r2SCAN with HSE06 band edges run on ScNbO₄ (Pnc2) (remark: only lower bounds) finished: p type limit above valence band = 2.18 eV, n type limit below conduction band = 0.47 eV
r2SCAN run on K₃CeCd₂O₆ (C2/m) finished: nearest neighbours (Ce–O) = 2.24 Å, nearest neighbours (Cd–O) = 2.27 Å, nearest neighbours (K–O) = 2.72 Å
r2SCAN run on CaScAuZn (P4mm) finished: field gradient Vzz (Au) = -14.1 ×10²¹ V/m², field gradient's asymmetry (Au) = 0.00, quadrupole coupling size (Au) = 187 MHz, highest NQR line (Au) = 93.5 MHz
r2SCAN+rVV10 run on CoAl(110) on Mo₂C(101) (ζ-Fe2N type) finished: work of separation = 3.50 J/m², work of adhesion (at most twice the metal's surface energy) = 3.50 J/m², contact angle = 70 degrees
HSE06 run on CsPdF₆ (R3̄m) finished: sizes of the largest moments within atomic spheres (Pd) = 0.50 μB
r2SCAN with HSE06 band edges run on Lu₃ScO₆ (R3̄), Sc interstitial, growth conditions giving the lowest defect formation energy finished: formation energy with Fermi level in mid gap = -0.74 eV
r2SCAN+D3 run on ZrCl₃ (P6₃/mcm) finished: lattice constant a = 6.372 Å, lattice constant c = 6.019 Å; vs experiment: a = 6.36 Å (β-TiCl3 type, X-ray diffraction)
r2SCAN run on Sr₂YbReO₆ (Fm3̄m) finished: states at the Fermi level per eV per atom of its element (Sr 4d) = 0.061, states at the Fermi level per eV per atom of its element (Yb 5d) = 0.061, states at the Fermi level per eV per atom of its element (Yb 4f) = 2.33, states at the Fermi level per eV per atom of its element (Re 5d) = 1.49, states at the Fermi level per eV per atom of its element (O 2p) = 0.17